vacuum-separated Hf0.5Zr0.5O2 (-101) slab containing 4 cation layers and constructed from the monoclinic structure (space group P21/c), alternately stacked hafnium and zirconium planes, uncoated | r2SCAN+rVV10 (remark: not checked against measurements; the film left that phase as it relaxed, and what it became depends on the search) | excess stress per face along the cell's 5.21 Å edge (positive if tensile) -2.60 N/m | excess stress per face perpendicular to the cell's 5.21 Å edge (positive if tensile) 1.49 N/m | magnitude of the shear excess stress per face along the cell's 5.21 Å edge 0.01 N/m